1. monoclinic ZrO2 (P21/c), Ge on Zr's site next to N on O's site, charge +1, on the O site with 3 Zr at 2.05 to 2.16 Å, atom: Zr with 6 O at 2.03 to 2.30 Å and 1 N at 2.26 Å, 2.3 Å from the defect: PBEsol ΔSCF on r2SCAN geometries (remark: such values missed their lab check, which had only other elements) Zr 3d core-level binding energy shift from the defect-free crystal 0.11 eV